Simulation summary

When La2FeGaO6 (P21/c) is calculated with r²SCAN, the energy of formation is -2.9 eV per atom.
When Nb2RuIr3 (010) (Cmmm) is calculated with r²SCAN, the surface energy is 3.1 J/m².
We ran r²SCAN on Mg2Fe2Ge2N (C2/m) and found that its shear modulus is 44 GPa and its Young's modulus is 115 GPa.
When La2AgP2O (C2/m) is calculated with r²SCAN, the net moment is 0.0 μB per atom.
When Mn5Co6Al (Cmmm) is calculated with r²SCAN, the largest atomic moment is 2.97 μB, the magnetisation is 1.70 T, the size of the spin polarisation at Fermi level is 94 % and the lead of parallel spins over the best other order is 34 meV per magnetic atom.
When YRuAl (Pnma) is calculated with r²SCAN+rVV10, the density is 6.40 g/cm³, the energy above competing phases is 13 meV/atom, the cohesive energy is 5.51 eV/atom and the states at Fermi level is 0.63 per eV per atom.
When Sb8Te9 (R-3m) is calculated with r²SCAN+rVV10, the shear modulus is 21 GPa and the Young's modulus is 52 GPa.
When Ba2Zr7O16 (R-3) is calculated with r²SCAN+rVV10, the shear modulus is 88 GPa and the Young's modulus is 229 GPa.